Task: estimate the DFT (PBE) result for the (110) facet of NiCuZn2 in P4/mmm, #123 (3.8 Å film).
Answer: work function 4.32 eV

Q: What does AM05 give for the (010) surface of ZrPtSi in Pnma (3.9 Å film)?
A: The work function is 4.12 eV.

Q: What does DFT (r2SCAN) give for the (100) facet of NbWO4 in Cmmm, #65 (3.5 Å film)?
A: The work function is 6.13 eV.

Task: estimate the DFT-LDA result for the (110) facet of CoAgAl2 in P4/mmm, #123 (4.0 Å film) (remark: doubtful).
Answer: work function 4.80 eV